Calculated properties

compound; symmetry; system; method; remark; result
NiAs-type SnCu; -; -1.2% (101̄0) biaxial strain; DFT (r2SCAN); -; "density of states within about 0.2 eV of the Fermi level 0.313 states/eV per atom; mean Fermi velocity 11.94 10⁵ m/s; energy relative to the unstrained cell 1.908 meV/atom; mean in-plane stress, positive in tension -1.559 GPa"
CdBe₃STe₃; R3m; -; DFT (PBEsol); -; theoretical smallest direct gap 1.607 eV
ScHfRuPt; F-43m; -; hybrid DFT (HSE06); -; formation energy -1.0 eV/atom
ordered AlAs₀.₈Sb₀.₂; I4̄; +1.6% axial strain in the [001] direction; hybrid DFT (HSE06); -; theoretical band gap 1.9 eV
Ga₃AlN₃Sb; Cm; -; PET-OMat-S (machine-learned potential); without LO-TO splitting; highest zone-center phonon 567 cm-1
ordered Mg₀.₅Hg₀.₅S; R3̄m; at p = 6 GPa; DFT (PBEsol); -; lowest optical phonon at the zone centre (negative if imaginary) 73.56 cm⁻¹
ordered Sr₀.₈Ca₀.₂S; I4/mmm; -; DFT (r2SCAN); without LO-TO splitting; highest zone-center phonon 294 cm-1
rutile germanium dioxide; -; -; rigid-ion Morse (force field); -; lowest optical phonon at the zone centre (negative if imaginary) 217.8 cm⁻¹